Q: What does PBEsol on rescaled r2SCAN geometries give for the Si-Si pair (Si on Ru's site) in Ru (P63/mmc) (96-site supercell, 4.69 Å apart, on lattice sites 4.69 Å apart, sharing 2 host neighbours) (remark: the same calculation in r2SCAN missed its lab check on indium's pairs in Cu and Ag; the interaction reaches far, so further shells and periodic images may matter)?
A: The binding energy E_b (positive values indicate an attractive interaction) is 0.046 eV.